First-principles data

the reaction BH2OC(CH3)(CHC(CH3)(O))* → acac* + BH2* on Mo(111) (acac: acetylacetonate) was studied in harmonic transition-state theory on r2SCAN+rVV10//rev-vdW-DF2 (remark: the same calculation in rev-vdW-DF2 missed its lab check on barriers; a lower, chelated state may have been missed), where its log10 k<sub>fwd</sub> (s⁻¹) at 200 °C equals 9.0, its log10 k<sub>fwd</sub> (s⁻¹) at 300 °C equals 9.6 and its log10 k<sub>fwd</sub> (s⁻¹) at 400 °C equals 10.1. Within harmonic transition-state theory on RPBE//rev-vdW-DF2, the reaction Ir(MeCp)(cod)* + O* → Ir(cyclo[CH2CH2CHCHCH2CHCHCH])(MeCp)* + OH* on Ir(100) (cod: 1,5-cyclooctadiene) is found to have a log₁₀(k<sub>1</sub>/s⁻¹), forward step, per site with θ = 1 for each adsorbed reactant, T = 200 °C of 1.2, a log₁₀(k<sub>1</sub>/s⁻¹), forward step, per site with θ = 1 for each adsorbed reactant, T = 300 °C of 3.3 and a log₁₀(k<sub>1</sub>/s⁻¹), forward step, per site with θ = 1 for each adsorbed reactant, T = 400 °C of 4.7. the reaction CHCHO* → CHCO* + H* on Rh(100) was studied in harmonic transition-state theory on r2SCAN+rVV10//rev-vdW-DF2 (remark: the same calculation in rev-vdW-DF2 missed its lab check on barriers), where its log10 k<sub>fwd</sub> (s⁻¹) at 200 °C equals 7.5, its log10 k<sub>fwd</sub> (s⁻¹) at 300 °C equals 8.5, its log10 k<sub>fwd</sub> (s⁻¹) at 400 °C equals 9.2 and its log10 k<sub>b</sub> (s⁻¹ per site, unit coverages) at 300 °C equals 5.2. Within harmonic transition-state theory on optB88-vdW//rev-vdW-DF2, *(CH3)2NNH2 → *CH3N(CH2)NH2 + *H on PF3*-precovered Ru(0001), 2.9 PF3* nm⁻² (in-plane cell area 1.02 nm²) (remark: the same calculation in rev-vdW-DF2 missed its lab check on clean surfaces' barriers; may be too fast, as any rise to the separated fragments isn't counted) is found to have a log10 k<sub>fwd</sub> (s⁻¹) at 200 °C of 5.3, a log10 k<sub>fwd</sub> (s⁻¹) at 300 °C of 6.6 and a log10 k<sub>fwd</sub> (s⁻¹) at 400 °C of 7.5.